Simulation summary

With r2SCAN, we obtain for N at the O site near the Al0.25Ga0.75N(0001) interface with Al2O3 on top (4.7 Å inside the a-Al2O3 layer, measured from interface 1 with the Ga-face (0001) of Al0.25Ga0.75N, site bonded to 3 Al atoms) (remark: one site in one model; one charge is only metastable; the glass itself may hold the carrier; includes a wider rearrangement of the stack; the same calculation in HSE06 missed its lab check) a +1/0 trap level above the Al0.25Ga0.75N valence band edge of -0.13 eV.
With HSE06, we obtain for V_Al near the interfaces of Si3N4 on polar-terminated Al0.25Ga0.75N (interface 1 (Si3N4 against metal-polar (0001) Al0.25Ga0.75N), 5.8 Å into Al0.25Ga0.75N, bonded to 4 N) (remark: one site in one model; a metastable level; the defect moves or rebonds away from this site; a broken-symmetry spin state; this method missed its lab check) a +2/+1 trap level above the Al0.25Ga0.75N valence band edge of 0.82 eV, a CTL (+2/+1) depth below the Al0.25Ga0.75N CBM of 2.90 eV, a +2/+1 trap level above the valence band edge of amorphous Si3N4 of -0.01 eV and a (+2/+1) charge transition level below the CBM of amorphous Si3N4 of 4.45 eV.